Computed values

r2SCAN gives InV₂O₅ (Cmcm) a photon-energy span of the optically clear window above the lowest-lying plasmon mode of 0.00 eV, a bandwidth of hyperbolic dispersion of 0.41 eV, a CIELAB chroma of 6, a lightness in CIE L*a*b* colour space of 44, an a* (CIE 1976 L*a*b*) of -2 and a b* value of -6.
r2SCAN+rVV10 predicts that stannite Cu₂BeSnS₄ (remark: without LO-TO splitting) has a top zone-centre optical mode of 556 cm-1.
r2SCAN+rVV10 predicts that Th4SbTe3 (P4/mmm) has a magnetization M of 0.00 μ_B/atom.
r2SCAN+D4 gives ZnAl₂GeN₄ (Pmn2₁) a magnetization M of 0.00 μ_B/atom.
r2SCAN, from the optical spectrum predicts that LiZn₃Ga (P2₁/m) has a plasma frequency of the Drude term of 6.55 eV.
r2SCAN gives Ti2GaN (P63/mmc) a lowest intraband plasma frequency over all polarization directions of 3.77 eV, a highest Drude plasma frequency along any direction of 3.84 eV, a ħω_p,a of 3.84 eV, an unscreened plasma frequency along b of 3.84 eV, a ħω_p,c of 3.77 eV and a root mean square Fermi velocity of 4.22 10⁵ m/s.
r2SCAN gives Ba₂ZnOsO₆ (Fm-3m) a magnetization M of 0.20 μ_B/atom.
derived from AMSET without the carriers' screening of phonons (r2SCAN's bands fitted to HSE06's, with spin-orbit coupling), and from the phonons' Boltzmann equation (r2SCAN) predicts that AgMg2GaS4 (Pmn21) (temperature: 300) has a p-type zT_max at 600 K with κ_lat extrapolated from 300 K of 0.14.